Calculated properties

further H atom added to Ru(10-15) with an existing H coverage of 8.9 atoms nm⁻², 1.69 nm² cell; rev-vdW-DF2; net charge of the adsorbed species by Bader analysis: -0.23 e; work function change upon adsorption, ΔΦ: -0.01 eV; highest unscaled harmonic adsorbate frequency ω_max: 1102 cm⁻¹